ordered K0.5Na0.5CaClBr2 (space group No. 38) by PBEsol -> hole effective mass (harmonic mean over directions) 1.298 m_e, Hill-averaged shear modulus G_H 9.11 GPa, VRH Young's modulus 23.91 GPa, maximum zone-centre vibrational frequency of the computational cell 236.5 1/cm, mixing enthalpy with respect to Cmcm KCaClBr2 and Cmcm NaCaClBr2 2.273 meV per atom, Poisson's ratio (Voigt–Reuss–Hill average) 0.312
NiSi (space group P63/mmc) by r2SCAN -> density ρ 5.749 g/cc, average nearest-neighbor distance 2.338 Å, unit-cell parameter a 3.485 Å, cell parameter along the c axis 4.766 Å, mean distance d_avg of the 6 nearest atoms from the Si site 2.338 Å [measured: NiSi (B31 (MnP type), Pnma): density 5.86 g/cm³]
Hf2TaN (hafnium tantalum nitride) (space group No. 65) by optB86b-vdW -> mean atomic volume 16 Å3/atom
Li2 Se3 Si1 (space group No. 44) by r2SCAN -> mean atomic volume 23 Å3/atom